Simulation summary

Compound  Method  Remark  Result
orthorhombic MoP₂(010) grown on hexagonal V₂AlC(10-10)  r2SCAN+rVV10  -  work of separation W_sep 1.58 J m-2; shortest nearest-neighbour distance across the interface 2.28 angstrom; contact potential difference (CPD) 0.64 eV
Zn(0001) on Al-terminated 211 MAX-type Ta₂AlC(0001)  r2SCAN+rVV10  -  work of separation W_sep 1.85 J m-2; interfacial work of adhesion (bounded above by 2γ of the metal) 1.15 J m-2; Young's contact angle 0 degrees; interfacial separation 2.42 angstrom
orthorhombic TiSi(001) grown on orthorhombic Pt₃Ge₂(001)  r2SCAN+rVV10  -  work of separation W_sep 2.54 J m-2; shortest nearest-neighbour distance across the interface 2.33 angstrom; contact potential difference (CPD) -0.93 eV
P4/nmm Ba2OTe(001) on Cmcm CaPtO3(110)  r2SCAN+rVV10  -  work of separation W_sep 0.92 J m-2; shortest nearest-neighbour distance across the interface 2.63 angstrom; interfacial dipole energy -0.91 eV
bcc Na(110) grown on cubic FeNi₃(100)  r2SCAN+rVV10  -  work of separation W_sep 1.52 J m-2; shortest nearest-neighbour distance across the interface 2.92 angstrom; contact potential difference (CPD) -1.86 eV
AgMg(110) on HfO₂(210) (polar orthorhombic hafnia type)  r2SCAN+rVV10  this method failed a lab check: a work of adhesion's change between two substrates  work of separation W_sep 1.43 J m-2; interfacial work of adhesion (bounded above by 2γ of the metal) 1.43 J m-2; Young's contact angle 72 degrees
L12 ScRh₃(110) grown on tetragonal SnO₂(110)  r2SCAN+rVV10  this method failed a lab check: work of separation  work of separation W_sep 2.20 J m-2
α-SeO₂(100) grown on orthorhombic BaBr₂(001)  r2SCAN+rVV10  -  work of separation W_sep 0.69 J m-2; shortest nearest-neighbour distance across the interface 2.82 angstrom; interfacial dipole energy 0.87 eV